* CaMg5Ge2O2 in Imm2: MACE-MPA-0 (machine-learned potential) (remark: doubtful) mixing energy relative to Ca3GeO and Mg3GeO in the Imma structure 24.24 meV/atom